PBEsol predicts that ordered SnCd2Se1.5Te1.5 (Cm) (with the lattice vectors of Sn2Ge4Se3Te3) has a nearest-neighbor distance averaged over all atoms of 2.837 Å and a mean first-shell distance ⟨R⟩ for the Cd site of 2.912 Å.
rVV10 predicts that CuGeO2 (P4/nmm) (on the lattice of SnGeO2) has a nearest-neighbor distance averaged over all atoms of 1.985 Å and a mean bond length between the Cu site and its 4 nearest neighbours of 1.930 Å.
PBEsol gives ordered Ba0.5Sr0.5ZrO3 (P4/mmm) ((001) in-plane biaxial strain of +3.6%, no out-of-plane cell relaxation) a nearest-neighbor distance averaged over all atoms of 2.294 Å, a min. Zr–1NN distance of 2.080 Å and a largest Zr–ligand distance in the first coordination shell of 2.156 Å.
PBEsol gives ordered Cd0.5Zn0.5SnO3 (R3) ((10-10) in-plane biaxial strain of +3%, no out-of-plane cell relaxation) a nearest-neighbor distance averaged over all atoms of 2.083 Å, a min. Sn–1NN distance of 2.055 Å and a largest Sn–ligand distance in the first coordination shell of 2.186 Å.
PBEsol predicts that Li3N-type Na3N ([0001], [1-100] shear strain component = +2.25%) has a nearest-neighbor distance averaged over all atoms of 2.458 Å, a min. N–1NN distance of 2.359 Å and a largest N–ligand distance in the first coordination shell of 2.557 Å.
PBEsol predicts that In1 Se4 Ta1 (Cmmm) (with the lattice vectors of BiTaSe4) has a nearest-neighbor distance averaged over all atoms of 2.634 Å and a mean bond length between the In site and its 6 nearest neighbours of 2.799 Å.
PBE gives LaIr2 (Fd-3m) (+2.4% uniaxial strain along [110], other dimensions held) a nearest-neighbor distance averaged over all atoms of 2.895 Å, a min. Ir–1NN distance of 2.735 Å and a largest Ir–ligand distance in the first coordination shell of 2.801 Å.
PBEsol predicts that Na1 S2 V1 (C2/m) ((001) in-plane biaxial strain of +4.5%, no out-of-plane cell relaxation) has a nearest-neighbor distance averaged over all atoms of 2.560 Å, a min. S–1NN distance of 2.454 Å and a largest S–ligand distance in the first coordination shell of 2.478 Å.
r²SCAN gives Al5 As2 In1 Sb4 (P3m1) (with the lattice vectors of InGa5As2Sb4) a nearest-neighbor distance averaged over all atoms of 2.571 Å and a mean bond length between the Al site and its 4 nearest neighbours of 2.615 Å.
PBE gives ZrTi2Si2Ge (Cmmm) (+1.5% uniaxial strain along [100], other dimensions held) a nearest-neighbor distance averaged over all atoms of 2.648 Å, a min. Si–1NN distance of 2.603 Å and a largest Si–ligand distance in the first coordination shell of 3.050 Å.
r²SCAN gives Ga4Sb3As (P-43m) (on the lattice of Ga4Sb3P) a nearest-neighbor distance averaged over all atoms of 2.536 Å and a mean bond length between the As site and its 4 nearest neighbours of 2.488 Å.
PBE gives In2 S3 (R-3c) ((0001) in-plane biaxial strain of +2.4%, no out-of-plane cell relaxation) a nearest-neighbor distance averaged over all atoms of 2.643 Å, a min. S–1NN distance of 2.643 Å and a largest S–ligand distance in the first coordination shell of 2.770 Å.
PBEsol gives a two-dimensional structure of ordered W0.5Mo0.5S2 (with the lattice vectors of WMoSe4) a nearest-neighbor distance averaged over all atoms of 2.420 Å, a thickness between the outermost atoms of 3.041 Å and a mean bond length between the S site and its 3 nearest neighbours of 2.424 Å.
PBEsol predicts that Si1 Ti1 (Cmmm) ((001) in-plane biaxial strain of +2.25%, no out-of-plane cell relaxation) has a nearest-neighbor distance averaged over all atoms of 2.651 Å, a min. Ti–1NN distance of 2.651 Å and a largest Ti–ligand distance in the first coordination shell of 2.826 Å.
PBE predicts that Hg3 P2 (Pn-3m) (with the lattice vectors of Hg3As2) has a nearest-neighbor distance averaged over all atoms of 2.849 Å and a mean bond length between the P site and its 6 nearest neighbours of 2.849 Å.
PBE gives a two-dimensional structure of As1 Sc1 Se2 Te1 a nearest-neighbor distance averaged over all atoms of 2.751 Å, a thickness between the outermost atoms of 6.566 Å, a cell parameter a of 3.917 Å and a mean bond length between the As site and its 6 nearest neighbours of 2.771 Å.